Q: What does r²SCAN give for N substituting for S in LiLuS2 (R-3m) (1 in 14)?
A: The lattice parameter a is 3.786 Å, the lattice parameter c is 18.34 Å, the ⟨d_NN⟩ (dopant site, 6-fold coordination) is 2.642 Å and the relative change in volume per atom is -2.176 %.

Q: What does r²SCAN give for SrPd6Si4 (P-6m2)?
A: The lattice parameter a is 7.053 Å and the lattice parameter c is 4.015 Å.

Q: What does r²SCAN give for a Ga substitutional on Ge (Ga(Ge)) in Co6SiGe2 (P-62m) (1 out of 6)?
A: The lattice parameter a is 6.613 Å, the lattice parameter c is 2.701 Å and the relative change in volume per atom is 0.041 %.

Task: estimate the r²SCAN result for a Se substitutional on As (Se(As)) (site 2 of 4) in Ga8P3As4Sb (Pm) (1 out of 8).
Answer: lattice parameter a 6.939 Å, unit-cell parameter b 4.022 Å, lattice parameter c 13.25 Å, ⟨d_NN⟩ (dopant site, 4-fold coordination) 2.568 Å and relative change in volume per atom 1.308 %

Q: What does HSE give for Re substituting for Cu in beta-CuCNS (R3m) (1 in 8)?
A: The lattice parameter a is 3.818 Å, the lattice parameter c is 16.64 Å, the avg. dopant–NN distance is 2.005 Å and the relative change in volume per atom is -2.297 %.

Q: What does r²SCAN give for a Mg substitutional on Hf (Mg(Hf)) in HfNi2Si2 (I4/mmm) (1 out of 5)?
A: The lattice parameter a is 3.752 Å, the lattice parameter c is 9.549 Å, the ⟨d_NN⟩ (dopant site, 16-fold coordination) is 2.967 Å and the relative change in volume per atom is 0.730 %.

Q: What does r²SCAN give for NiAs-type CoSb?
A: The lattice parameter a is 3.847 Å and the lattice parameter c is 5.157 Å.
Measurements on it find a = 3.87, c = 5.19 Å (NiAs type).

Task: estimate the r²SCAN result for AgPb2ClBr4 (C2/m).
Answer: lattice parameter a 13.14 Å, unit-cell parameter b 4.223 Å and lattice parameter c 8.895 Å

Task: estimate the r²SCAN result for a S substitutional on O (S(O)) in BaCuO6I (P312) (S doping level: 4.17%).
Answer: lattice parameter a 5.189 Å, lattice parameter c 5.832 Å, ⟨d_NN⟩ (dopant site, 2-fold coordination) 2.351 Å and relative change in volume per atom 2.166 %

Task: estimate the r²SCAN result for a Pt substitutional on Pd (Pt(Pd)) in Heusler ScPd2In (Fm-3m) (1 out of 16).
Answer: lattice parameter a 6.533 Å, ⟨d_NN⟩ (dopant site, 8-fold coordination) 2.825 Å and relative change in volume per atom 0.038 %

Task: estimate the r²SCAN result for a P substitutional on Te (P(Te)) (site 2 of 2) in Ge6SSe3Te2 (P3m1) (1 out of 6).
Answer: lattice parameter a 3.921 Å, lattice parameter c 21.98 Å, ⟨d_NN⟩ (dopant site, 6-fold coordination) 2.806 Å and relative change in volume per atom -0.800 %

Q: What does r²SCAN give for substitutional Y (Y(Ta)) in bcc Ta (Y doping level: 3.12%)?
A: The lattice parameter a is 3.320 Å, the ⟨d_NN⟩ (dopant site, 8-fold coordination) is 2.963 Å and the relative change in volume per atom is 1.169 %.

Q: What does r²SCAN give for KNaZnCdBiSb (Cm)?
A: The lattice parameter a is 8.188 Å, the unit-cell parameter b is 4.735 Å, the lattice parameter c is 9.287 Å, the density ρ is 5.264 g cm⁻³, the ⟨d_NN⟩ is 2.977 Å and the mean bond length at the Cd site for 7-fold coordination is 3.047 Å.

Q: What does GGA-PBEsol give for a F substitutional on N (F(N)) (site 4 of 5) in Ti6Cr2C3N5 (P1) (1 out of 10)?
A: The lattice parameter a is 2.995 Å, the unit-cell parameter b is 6.664 Å, the lattice parameter c is 7.867 Å, the ⟨d_NN⟩ (dopant site, 6-fold coordination) is 2.282 Å and the relative change in volume per atom is 1.315 %.

Q: What does r²SCAN give for a Hf substitutional on vanadium (Hf(V)) in VAl2B2O7 (R32) (1 out of 4)?
A: The lattice parameter a is 4.666 Å, the lattice parameter c is 23.14 Å, the ⟨d_NN⟩ (dopant site, 6-fold coordination) is 2.261 Å and the relative change in volume per atom is 1.122 %.

Task: estimate the GGA-PBEsol result for InAlSe2 (R3m).
Answer: lattice parameter a 3.713 Å and lattice parameter c 22.68 Å